First-principles data

Task: estimate the LAK on r2SCAN geometries result for an O atom (bonded to 1 In, 2 Ga and 1 Zn; 2.62 Å from the defect) at an O vacancy holding one H (charge -1; as H on metal; the missing O was bonded to 1 In, 1 Ga and 2 Zn; nearest metals Ga at 1.7 Å, Zn at 1.9 Å, In at 2.1 Å, Zn at 2.2 Å and Zn at 3.4 Å) in amorphous InGaZnO4 (cooled at 270 K/ps) (remark: such values missed their lab check; a learned potential made the glass; metals trap two of the electrons, and in HSE06 such forms are almost never as stable as charge +1).
Answer: C_Q(¹⁷O) -2.64 MHz

Task: estimate the rev-vdW-DF2 result for the reaction AlH2(dmap)* → AlH(dmap)* + H* on Al-terminated NiAl(100) (dmap: 1-dimethylamino-2-propoxide) (remark: this method puts whole depositions too far uphill).
Answer: energy of reaction with all species adsorbed separately 0.15 eV

Q: What does r2SCAN on HSE06 geometries give for platinum replacing aluminum (PtAl) in alpha-Al2O3 (R-3c) (charge -1, spin 1, about C3 symmetry, nucleus: O with 3 Al at 1.81 to 1.95 Å and 1 Pt at 2.22 Å, 2.22 Å from the atom with the most spin, mean of 3 alike) (remark: in a test radical the isotropic part was over 25% off the all-electron value)?
A: The ¹⁷O hyperfine coupling (Axx + Ayy + Azz)/3 is -42.1 MHz and the ¹⁷O dipolar hyperfine coupling T (A∥ = a_iso + 2T) is -9.47 MHz.

Q: What does r2SCAN+rVV10 on r2SCAN geometries give for an interstitial magnesium impurity in amorphous hydrogenated carbon (a-C:H, 36% H) (charge +2, Fermi level at mid-gap, mean over cells' lowest sites) (remark: not checked against measurements; the glass is a bond-switching model; charge or spin leaves the guest in some cells)?
A: The heat of solution relative to bulk Mg is 3.12 eV and the E_sol (ref. free Mg atom) is 1.31 eV.

Q: What does r2SCAN+rVV10 give for the reaction Si-H* + MgCp2 → Si-C5H5* + MgH(C5H5) (ligand's swap with surface hydrogen) on H-terminated Si(100)-(2×1) with one H per dimer atom (1.18 nm² cell)?
A: The TS bond length of the new Si-C bond is 2.00 angstrom, the TS bond length of the new Mg-H bond is 1.81 angstrom, the saddle-point distance R(Si···H) of the bond broken in the reaction is 2.11 angstrom and the saddle-point distance R(Mg···C) of the bond broken in the reaction is 3.21 angstrom.

Task: estimate the r2SCAN-D4//ωB97X-D3(BJ) result for gaseous Pt(C2Me2)(CO)2 (name: (2-butyne)dicarbonylplatinum) (remark: not checked against measurements).
Answer: vertical IE 8.21 eV and IE_ad 8.02 eV

Q: What does HISS give for the oxygen–sulfur complex (ON–SN) in GaN (net spin 1 μB at charge +1 and 0 μB at charge 0) (remark: one charge is never the lowest (negative U); the pair isn't bound at some charges; such values missed their lab check)?
A: The vertical optical transition energy for electron ionization at q = 0 is 2.13 eV and the Eem for hole capture at q = 0 (vertical, if radiative) is 1.93 eV.

Q: What does r2SCAN+rVV10 on rescaled r2SCAN geometries give for an interstitial phosphorus atom (P_i) in Ni3Al (Pm-3m) (most stable site, P next to 6 Ni, P taken from PH3 with release of H2) (remark: not checked against measurements; run without spin, though r2SCAN would give the crystal moments)?
A: The solution energy E_sol excluding zero-point energy is 0.33 eV and the solution energy including r2SCAN zero-point energy is 0.18 eV.

Task: estimate the DFT-HSE06 result for Ba on Hf's site next to F on O's site in monoclinic HfO2 (P21/c) (on the O site with 3 Hf neighbours at a mean 2.08 Å, net spin 1 μB at charge +2 and 0 μB at charge +1) (remark: from an extrapolated curve; such barriers missed their lab check, and real ones can be far lower).
Answer: electron capture barrier Eb (classical, CCD, initial charge state q = +2) 1.84 eV

Task: estimate the HSE06 ΔSCF on r2SCAN geometries result for a Zn atom (with a share of the trapped electrons; neighbours O at 1.94, 1.95 and 2.01 Å; nearest metal In at 2.56 Å; 3.58 Å from the defect) at interstitial H (charge -1; as a hydroxyl; nearest metals Zn at 2.3 Å, Zn at 2.4 Å, Ga at 2.6 Å, Zn at 2.6 Å and In at 3.0 Å) in non-crystalline In–Ga–Zn oxide with [In]:[Ga]:[Zn] = 1:3:6 (remark: not checked against measurements; a learned potential made the glass; metals trap two of the electrons, and in HSE06 such forms are almost never as stable as charge +1; includes a lasting rearrangement of the glass; without the cell's charged background, about 0.2 eV higher per unit of positive charge).
Answer: Zn 2p chemical shift in binding energy, referenced to the average of all Zn sites in the defect-free film -0.37 eV

Task: estimate the DFT-PBEsol result for the band of the O-H stretch of hydrogen-bonded OH bonded to Ge (mixed with the O-H stretch of hydrogen-bonded OH bonded to Si; the lower in wavenumber of 2 such; one mode per cell) at the reacting site before the step Ge-O-H* + Hf(NMe2)4 → Ge-O-Hf(NMe2)3* + HNMe2 (earlier: GeCl4 binds at O-H and loses Cl as HCl, then H2O replaces the grafted group's Cl with OH, releasing HCl (three times)) on α-cristobalite SiO2(101) with 4.9 single silanols per nm² (1.6 nm² cell) (remark: not checked against measurements; rough, from few k-points).
Answer: in-plane IR intensity per cell (x + y) 540 km/mol

Task: estimate the DFT-r2SCAN result for the indium–lithium complex (InZn–LiZn) in ZnO (charge 0) (remark: such values missed their lab check, which had only other elements).
Answer: initial-state shift in Zn 2p core-electron binding energy (ΔCEBE) from its perfect-crystal value, for a single atom 2.8 Å from the defect center 0.04 eV, initial-state shift in Zn 2p core-electron binding energy (ΔCEBE) from its perfect-crystal value, for a single atom 3.8 Å from the defect center -0.03 eV, mean initial-state Zn 2p binding energy shift of 2 atoms at 4.2 Å from the defect centre, relative to the pristine crystal -0.20 eV and mean initial-state Zn 2p binding energy shift of 2 atoms at 4.5 Å from the defect centre, relative to the pristine crystal -0.20 eV